First-principles data

cinnabar (mercuric sulfide) in P3₂21
functional: PBEsol
crystal density: 8.299 g/cm^3
mean distance to the closest neighbouring atom: 2.385 Å
lattice parameter a: 4.140 Å
c: 9.411 Å
mean distance between the sulfur site and the 2 closest atoms: 2.385 Å
measured: density 8.18 g/cm³ (cinnabar (α, hexagonal)), a = 4.15, c = 9.51 Å (cinnabar)

chromium disilicide in P6₄22
functional: r2SCAN
crystal density: 5.172 g/cm^3
mean distance to the closest neighbouring atom: 2.452 Å
lattice parameter a: 4.365 Å
c: 6.314 Å
mean distance between the chromium site and the 10 closest atoms: 2.494 Å
measured: density 4910 kg/m³ (C40), a = 4.422, c = 6.351 Å (hexagonal)

Rb2AgBiCl6 in Fm-3m
functional: r2SCAN
crystal density: 3.765 g/cm^3
mean distance to the closest neighbouring atom: 2.897 Å
lattice parameter a: 10.73 Å
mean distance between the rubidium site and the 12 closest atoms: 3.794 Å

VPd₂Au in Fmmm
functional: PBEsol
crystal density: 12.99 g/cm^3
mean distance to the closest neighbouring atom: 2.745 Å
lattice parameter a: 5.490 Å
lattice parameter b: 5.497 Å
c: 7.804 Å
mean distance between the gold site and the 12 closest atoms: 2.751 Å

PtAu in P4/nmm, 2:2 superlattice
functional: r2SCAN
crystal density: 19.90 g/cm^3
mean distance to the closest neighbouring atom: 2.801 Å
lattice parameter a: 2.828 Å
c: 8.183 Å
average distance d_avg from Au to the 12 nearest atoms: 2.877 Å
average distance d_avg from Pt to the 12 nearest atoms: 2.824 Å

AgAu in Pmma
functional: r2SCAN
crystal density: 14.51 g/cm^3
mean distance to the closest neighbouring atom: 2.871 Å
lattice parameter a: 4.804 Å
lattice parameter b: 2.871 Å
c: 5.060 Å
mean distance between the silver site and the 12 closest atoms: 2.911 Å

K2NiF4-type Ba₂RuO₄ in I4/mmm
functional: PBEsol
crystal density: 7.095 g/cm^3
mean distance to the closest neighbouring atom: 2.189 Å
lattice parameter a: 3.932 Å
c: 13.31 Å
mean distance between the ruthenium site and the 6 closest atoms: 1.997 Å
measured: a = 3.99, c = 13.43 Å (K2NiF4 type, powder, synthesised at 65 kbar and 1200 C, x-ray diffraction)

Mg₃Y₆Al₂In in Immm
functional: r2SCAN
crystal density: 4.205 g/cm^3
mean distance to the closest neighbouring atom: 3.186 Å
lattice parameter a: 5.241 Å
lattice parameter b: 7.428 Å
c: 15.73 Å
average distance d_avg from Al to the 8 nearest atoms: 3.190 Å

LaIr₂Zn₂ in I4/mmm
functional: r2SCAN
crystal density: 11.73 g/cm^3
mean distance to the closest neighbouring atom: 2.619 Å
lattice parameter a: 4.451 Å
c: 9.346 Å
mean distance between the zinc site and the 5 closest atoms: 2.480 Å

Hf₂RuTiO₈ in Cmmm
functional: HSE06
crystal density: 7.677 g/cm^3
mean distance to the closest neighbouring atom: 1.974 Å
lattice parameter a: 6.577 Å
lattice parameter b: 6.656 Å
c: 6.264 Å
mean distance between the ruthenium site and the 6 closest atoms: 2.004 Å

Ti₂Pt₃ in I4/mmm
functional: PBEsol
crystal density: 15.12 g/cm^3
mean distance to the closest neighbouring atom: 2.707 Å
lattice parameter a: 2.782 Å
c: 19.32 Å
mean distance between the titanium site and the 12 closest atoms: 2.744 Å

ZnCAs₂ in R-3m
functional: r2SCAN
crystal density: 4.465 g/cm^3
mean distance to the closest neighbouring atom: 1.975 Å
lattice parameter a: 4.032 Å
c: 18.00 Å
As-site bond distance averaged over the first neighbor shell: 1.752 Å

Pd₃CuGa₂ in P4/mmm
functional: r2SCAN
crystal density: 10.31 g/cm^3
mean distance to the closest neighbouring atom: 2.611 Å
lattice parameter a: 3.141 Å
c: 8.520 Å
mean distance between the gallium site and the 9 closest atoms: 2.648 Å

ordered Mg₀.₂₅Hg₀.₂₅Zn₀.₅S in P3m1
functional: r2SCAN
crystal density: 4.595 g/cm^3
mean distance to the closest neighbouring atom: 2.380 Å
lattice parameter a: 3.938 Å
c: 13.02 Å
mean distance between the sulfur site and the 4 closest atoms: 2.425 Å

ordered FeSn₀.₅Ge₀.₅ in P4/mmm
functional: PBEsol
crystal density: 9.493 g/cm^3
mean distance to the closest neighbouring atom: 2.582 Å
lattice parameter a: 4.202 Å
c: 3.001 Å
mean distance between the tin site and the 8 closest atoms: 2.582 Å

ZnAlInTiO6 in R3
functional: r2SCAN
crystal density: 5.571 g/cm^3
mean distance to the closest neighbouring atom: 1.928 Å
lattice parameter a: 5.157 Å
c: 13.63 Å
average distance d_avg from In to the 6 nearest atoms: 2.179 Å
average distance d_avg from Al to the 6 nearest atoms: 1.929 Å

Nb8Cr in I4/mmm
functional: r2SCAN
crystal density: 8.482 g/cm^3
mean distance to the closest neighbouring atom: 2.769 Å
lattice parameter a: 9.784 Å
c: 3.253 Å
mean distance between the chromium site and the 8 closest atoms: 2.735 Å

LiSrSb in P4/nmm
functional: r2SCAN
crystal density: 4.286 g/cm^3
mean distance to the closest neighbouring atom: 3.043 Å
lattice parameter a: 4.762 Å
c: 7.392 Å
mean distance between the antimony site and the 4 closest atoms: 2.889 Å

B3 beryllium selenide, ε_biax = +3% in the (001) plane
functional: r2SCAN
crystal density: 4.093 g/cm^3
mean distance to the closest neighbouring atom: 2.265 Å
distance from beryllium to the closest atom in its first coordination shell: 2.265 Å
longest Be–X distance (X = first-shell neighbor): 2.265 Å
strain along the (001) plane normal: -2.447 %
measured: unstrained BeSe (sphalerite, F-43m): density 4.315 g/cm³

Sc3AlN4 in Pm-3m, +3% biaxial strain in the (001) plane
functional: HSE06
crystal density: 4.043 g/cm^3
mean distance to the closest neighbouring atom: 2.168 Å
distance from nitrogen to the closest atom in its first coordination shell: 2.168 Å
longest N–X distance (X = first-shell neighbor): 2.271 Å
strain along the (001) plane normal: -1.688 %

ordered Zn₀.₅Hg₀.₅S₀.₅Se₀.₅ in Cc
functional: r2SCAN
crystal density: 6.491 g/cm^3
mean distance to the closest neighbouring atom: 2.425 Å
lattice parameter a: 8.224 Å
lattice parameter b: 8.221 Å
c: 6.998 Å
cell angle beta (conventional cell): 125.4 degrees

NbZrMo₄ in F-43m
functional: r2SCAN
crystal density: 8.894 g/cm^3
mean distance to the closest neighbouring atom: 2.806 Å
lattice parameter a: 7.513 Å
mean distance between the niobium site and the 16 closest atoms: 3.149 Å

Bi₂Se₅ in Fdd2
functional: PBEsol
crystal density: 5.643 g/cm^3
mean distance to the closest neighbouring atom: 2.586 Å
lattice parameter a: 15.63 Å
lattice parameter b: 30.32 Å
c: 4.038 Å
mean distance between the bismuth site and the 3 closest atoms: 2.799 Å

ZrV2NbN4 in P4/mmm
functional: r2SCAN
remark: not the ground state
crystal density: 6.768 g/cm^3
mean distance to the closest neighbouring atom: 2.155 Å
lattice parameter a: 3.099 Å
c: 8.741 Å
mean distance between the vanadium site and the 6 closest atoms: 2.189 Å

CdSn₂O₅ in Cmcm
functional: HSE06
crystal density: 6.376 g/cm^3
mean distance to the closest neighbouring atom: 2.043 Å
lattice parameter a: 3.917 Å
lattice parameter b: 10.68 Å
c: 10.70 Å
mean distance between the cadmium site and the 6 closest atoms: 2.300 Å

Cu₃PtGa₄ in P4/mmm
functional: r2SCAN
crystal density: 9.951 g/cm^3
mean distance to the closest neighbouring atom: 2.650 Å
lattice parameter a: 2.757 Å
c: 14.59 Å
Cu-site bond distance averaged over the first neighbor shell: 2.735 Å

GaAl₂PSb₂ in P3m1
functional: PBEsol
crystal density: 4.250 g/cm^3
mean distance to the closest neighbouring atom: 2.510 Å
lattice parameter a: 4.184 Å
c: 10.26 Å
mean distance between the antimony site and the 4 closest atoms: 2.615 Å

Ta3Au in Cmmm
functional: r2SCAN
crystal density: 17.37 g/cm^3
mean distance to the closest neighbouring atom: 2.816 Å
lattice parameter a: 3.477 Å
lattice parameter b: 4.431 Å
c: 9.181 Å
mean distance between the gold site and the 14 closest atoms: 3.031 Å

ordered ZnS₀.₂₅Se₀.₅Te₀.₂₅ in P4/mmm
functional: r2SCAN
crystal density: 6.149 g/cm^3
mean distance to the closest neighbouring atom: 2.536 Å
lattice parameter a: 3.810 Å
c: 10.77 Å
mean distance between the zinc site and the 6 closest atoms: 2.695 Å

Sb₄AlNAs₄ in I-4
functional: r2SCAN
crystal density: 5.510 g/cm^3
mean distance to the closest neighbouring atom: 2.349 Å
lattice parameter a: 8.283 Å
c: 7.272 Å
mean distance between the aluminum site and the 4 closest atoms: 2.453 Å

CaMg₂Te₃ in P-3m1
functional: r2SCAN
crystal density: 4.613 g/cm^3
mean distance to the closest neighbouring atom: 3.014 Å
lattice parameter a: 4.303 Å
c: 10.59 Å
mean distance between the tellurium site and the 6 closest atoms: 3.049 Å

PbGe in P63mc
functional: r2SCAN
crystal density: 7.286 g/cm^3
mean distance to the closest neighbouring atom: 2.739 Å
lattice parameter a: 4.480 Å
c: 14.68 Å
mean distance between the lead site and the 4 closest atoms: 2.746 Å